Calculations on the etch reaction ZnCl2(s) + 2 NMe3(g) → ZnCl2(NMe3)2(g) of solid ZnCl$_2$ in Pna21 with r²SCAN+rVV10 yield an overall reaction energy per atom removed of -0.62 eV.
Calculations on gaseous AlH(hmds) (name: (bis(trimethylsilyl)amido)hydridoaluminium) with ωB97M-V//ωB97X-D3(BJ) (remark: not checked against measurements) yield an adiabatic ionization energy (the cation is rearranged) of 5.48 eV.
With LAK on r²SCAN geometries, we obtain for an O atom (bonded to 2 Ga and 1 Zn; to 2 Ga and 2 Zn without the defect; 3.34 Å from the defect) at interstitial H (charge -1; as a hydroxyl; nearest metals Ga at 2.3 Å, Ga at 2.4 Å, Ga at 2.4 Å, Ga at 2.9 Å and Ga at 3.0 Å) in a-Ga-Zn-O (cation ratio Ga:Zn = 5:1) (remark: such values missed their lab check; a learned potential made the glass; metals trap two of the electrons, and in HSE06 such forms are almost never as stable as charge +1) a quadrupole coupling C_Q of ¹⁷O of -5.03 MHz.
Calculations on the reaction Al(CH3CH(CH2)CH3)Br* → AlBr* + CH3CH(CH2)CH3* on Al-terminated Al3Ti(110) with r²SCAN+rVV10//rev-vdW-DF2 (remark: this method puts whole depositions too far uphill) yield a reaction energy (each species adsorbed separately) of 0.54 eV.
With HISS, we obtain for As on O's site in alpha-quartz SiO2 in P3221 (net spin 1 μB at charge +2 and 0 μB at charge +1, in a metastable form at charge +2) (remark: the spin is unsure; a lower state was found; such values missed their lab check) a relaxation energy (charge +2, from the geometry of charge +1) of 1.60 eV and a relaxation energy (charge +1, from the geometry of charge +2) of 1.78 eV.
With LDA, we obtain for GaN (wurtzite) (ε = -1% (biaxial), (0001) film, collective wurtzite-to-wurtzite inversion via the layered-hexagonal geometry) (remark: the same calculation in r2SCAN+rVV10 missed its lab check; real films switch at far lower fields) an intrinsic coercive field from the path's steepest slope (forward) of 52.0 MV/cm and an intrinsic coercive field from the path's steepest slope (backward) of 52.0 MV/cm.
Calculations on the gas-phase reaction Sc(MeCp)3 → Sc(cyclo[C(CH2)CHCHCHCH])(MeCp) + cyclo[C(CH3)CHCH2CHCH] with r²SCAN+rVV10//PBE0-D3(BJ) (remark: not checked against measurements) yield a reaction enthalpy at 298 K of 197.4 kJ/mol.
Calculations on an In atom (bonded to 5 O; to 4 O without the defect; 2.68 Å from the defect) at interstitial H (charge -1; as a hydroxyl; nearest metals In at 2.6 Å, Zn at 2.6 Å, Ga at 2.7 Å, In at 2.7 Å and In at 2.7 Å) in InGaZnO$_4$ in the amorphous state with LAK on r²SCAN geometries (remark: such values missed their lab check, which had only other elements; a learned potential made the glass; metals trap two of the electrons, and in HSE06 such forms are almost never as stable as charge +1; the sign means little, as η is near 1) yield a quadrupole coupling C_Q of ¹¹⁵In of -229 MHz.
With rev-vdW-DF2, we obtain for MoO(OH)Cl on Mo/N-terminated β-Mo$_2$N(001) a net Bader charge on the adsorbate of -1.12 e, a work function change on adsorption (one adsorbate per 1.08 nm²) of 0.29 eV and a highest harmonic wavenumber of the adsorbate of 3624 cm-1.
With HSE06 on r²SCAN+rVV10 geometries, we obtain for Ca-doped tetragonal (P42/nmc) Hf$_{0.5}$Zr$_{0.5}$O$_2$ with Ca on 3.12% of cation sites and compensating vacancies on 1.56% of O sites (epitaxially strained to the (111) plane of the polar phase at +1% biaxial strain, in its own lowest-energy orientation, single Zr$_{16}$Hf$_{15}$CaO$_{63}$ SQS) (remark: not checked against measurements) a theoretical band gap (counting any defect levels) of 5.64 eV.
Calculations on the reaction O(surface) + 2 HF(g) → 2 F(surface) + H2O(g) on rearranged form of amorphous HfO2 with F, after replacing 5.0 O per nm² by 2 F each (1.20 nm² cell) with r²SCAN+rVV10 (remark: not checked against measurements; a rebuilt layer, which a real surface needn't reach; one patch of a glass that a learned potential made) yield a mean reaction energy (from zero up to this coverage) of -1.58 eV and a mean reaction energy (from 3.3 per nm² up to this coverage) of -1.35 eV.
With r2SCAN, we obtain for wurtzite GaN with 12.5% Mg and 4.17% Mo on the cation sublattice (relaxed lattice parameters and positions (zero stress), one Ga$_{40}$Mg$_6$Mo$_2$N$_{48}$ SQS, no configurational averaging) (remark: the same calculation in r2SCAN+rVV10 missed its lab check) an optical permittivity perpendicular to c of 5.74 and an optical permittivity along c of 6.04.
Calculations on an ordered monolayer of the thiol C10H5F17S (R-SH → RS* + H*, R = 1H,1H,2H,2H-perfluorodecyl, H* on a surface anion) on bare m-ZrO$_2$($\bar{1}$11) surface (molecules packed at 3.38 per nm², 3 to a cell) with r²SCAN+rVV10 on rev-vdW-DF2 geometries (remark: not checked against measurements; protons moved, so the layer isn't quite the equation's product) yield a reaction energy per molecule (from the uncoated surface and the gas, negative if favourable) of -2.13 eV.
Calculations on a vacuum-separated Hf$_{0.5}$Zr$_{0.5}$O$_2$ (001) slab containing 4 cation planes and constructed from the non-centrosymmetric orthorhombic structure (space group Pca2_1) (P ∥ c, alternating Hf/Zr planes, 2 H$_2$O(ads) per face and 1 H⁺ moved (P+ face → P− face) per 26 Å²) with LDA on r²SCAN+rVV10 geometries (remark: not checked against measurements; rough, as the bare film leaves this phase) yield an energy change from the bare film (per cell, taking up H2O, negative if favorable) of -7.854 eV.
With harmonic transition-state theory on r²SCAN+rVV10//rev-vdW-DF2, we obtain for dissociation of adsorbed CH$_3$OH into CH$_2$OH* and H* on Al-terminated Al$_3$Ta(110) (remark: the same calculation in rev-vdW-DF2 missed its lab check on barriers; a lower minimum than the products' lies just after the saddle) a log10 of the backward rate constant in s⁻¹ (300 °C, per site at unit coverages) of 2.3.
With r2SCAN, we obtain for an O atom (bonded to 1 In, 1 Ga and 1 Zn; 3.38 Å from the defect) at an O vacancy holding one H (charge +1; as H on metal; the missing O was bonded to 3 In and 1 Zn; nearest metals Zn at 1.9 Å, In at 2.1 Å, In at 2.5 Å, In at 2.6 Å and Zn at 3.5 Å) in In-Ga-Zn oxide (amorphous, 2:1:1 metal atomic ratio) (remark: not checked against measurements; a learned potential made the glass; without the cell's charged background, about 0.2 eV higher per unit of positive charge; with the core hole its sign may differ) an initial-state O 1s binding-energy shift (relative to its element's mean in the defect-free film) of 0.23 eV and an initial-state O 1s binding-energy shift (relative to the same atom without the defect) of 0.17 eV.
With PBEsol, we obtain for vanadium replacing Si in NiSi (nickel monosilicide) in Pnma, orthorhombic (remark: it's magnetic in only some functionals) a local magnetic moment of the V defect atom along the cell's of 1.25 μB.
Calculations on an O atom (bonded to 2 In and 1 Ga at 1.83 to 2.14 Å) in In-Ga-Zn oxide (amorphous, 4:2:3 metal atomic ratio) (quenched, defect-free, sample ID 5) with HSE06 on r²SCAN geometries (remark: such values missed their lab check; a learned potential made the glass) yield a quadrupole coupling C_Q of ¹⁷O of 3.98 MHz.
With r²SCAN-D4//ωB97X-D3(BJ), we obtain for the gas-phase dissociative ionization e⁻ + SiCl2(NMe2) → SiCl(NMe2)⁺ + Cl + 2 e⁻ (remark: not checked against measurements) a thermochemical threshold energy at 0 K of 11.27 eV.
With r2SCAN, we obtain for layered hexagonal GaN doped with 33.3 cat% Yb, held flat (relaxed lattice parameters and positions (zero stress), one Ga$_{32}$Yb$_{16}$N$_{48}$ SQS, no configurational averaging) (remark: not checked against measurements) an energy relative to the wurtzite phase of 247.9 meV per formula unit.
Calculations on Cu interstitial migration in bixbyite indium(III) oxide (path: the lowest for long-range travel, charge +2) with r2SCAN (remark: a rival form or path lies close; the supercell may bias an open shell's anisotropy; not checked against measurements) yield a slope of the migration barrier with tensile biaxial strain in the (001) plane (minimum over orientations) of -63 meV/%, a slope of the migration barrier with tensile biaxial strain in the (001) plane (maximum over orientations) of -32 meV/%, a slope of the migration barrier with tensile strain under uniaxial stress along [110] (minimum over orientations) of -40 meV/% and a slope of the migration barrier with tensile strain under uniaxial stress along [110] (maximum over orientations) of -1 meV/%.
With PBE0-D3(BJ), we obtain for the gas-phase reaction IrBr2 → IrBr + Br (remark: not checked against measurements; spin-orbit coupling is treated only roughly) a bond dissociation enthalpy at 298 K of 345.3 kJ/mol and a reaction entropy at 298 K and 1 bar of 132 J/(mol K).
Calculations on the gas-phase reaction [GaH2(SMe)]2 → 2 GaH2(SMe) with r²SCAN-D4//PBE0-D3(BJ) (remark: not checked against measurements) yield a dissociation enthalpy at 298 K of 149.7 kJ/mol.
Calculations on the gas-phase dissociative ionization e⁻ + MoCp2 → MoCp⁺ + Cp + 2 e⁻ with B2GP-PLYP-D3(BJ)//ωB97X-D3(BJ) (remark: not checked against measurements) yield a thermochemical threshold energy at 0 K of 11.33 eV.